First-principles data

r²SCAN+rVV10 gives isolated W_ad on Pt(111) with a 1/4 ML C adlayer (remark: this method missed its lab check on metal adatoms; the program warned about an electronic state; the added element's arrangement is assumed) an adsorption energy relative to the free atom (negative = bound) of -6.209 eV.
GGA-PBEsol gives a single Ir adatom on Ag(100) (remark: the same calculation in r2SCAN+rVV10 missed its lab check on metal adatoms; functionals disagree on its spin) an adsorption energy relative to the free atom (negative = bound) of -4.683 eV.